We ran PBEsol+D3(BJ) on Cd3PbS4 (Amm2, orthorhombic) (remark: doubtful: it includes the strain energy of another functional's geometry) and found that its heat of formation is -0.53 eV per atom.

We ran r2SCAN on K2PbBrF6 (Fm-3m, cubic) and found that its heat of formation is -2.07 eV per atom.

When Na3NbO8 (I-42m, tetragonal) is calculated with SCAN (remark: doubtful: it includes the strain energy of another functional's geometry), the heat of formation is -1.54 eV per atom.

When KZn4As3 (P4/mmm, tetragonal) is calculated with r2SCAN, the heat of formation is -0.39 eV per atom.

When Fe2Ge (P63/mmc) is calculated with LDA (remark: doubtful: it includes the strain energy of another functional's geometry), the heat of formation is -0.04 eV per atom.

We ran PBE on Cd3ZnSSe3 (R3m) and found that its heat of formation is -0.65 eV per atom.

We ran PET-OMat-S (machine-learned potential) on HfZrTi2Ge2Si6 (C2, monoclinic) and found that its heat of formation is -0.47 eV per atom.

When Hg2ZnSe3 (C2, monoclinic) is calculated with SevenNet-0+D3(BJ) (machine-learned potential), the heat of formation is -0.29 eV per atom.

When WMoS2Te2 (P-6m2, hexagonal) is calculated with r2SCAN+rVV10, the heat of formation is -0.56 eV per atom.

When RhNi2Al3 (P-3m1, trigonal) is calculated with LAK, the heat of formation is -0.74 eV per atom.

When Pd2GeSi (Pmc21, orthorhombic) is calculated with PBEsol, the heat of formation is -0.55 eV per atom.

We ran MACE-MPA-0 (machine-learned potential) on CdSnO2 (P4mm, tetragonal) (remark: doubtful: it includes the strain energy of another functional's geometry) and found that its heat of formation is -1.11 eV per atom.